With r2SCAN meta-GGA, we obtain for Y$_2$Pd$_5$Cu$_5$ [Pmmm] a volume per atom of 16.1 Å3/atom.
Calculations on TmPS [Pnma] with r2SCAN meta-GGA yield a volume per atom of 19.1 Å3/atom.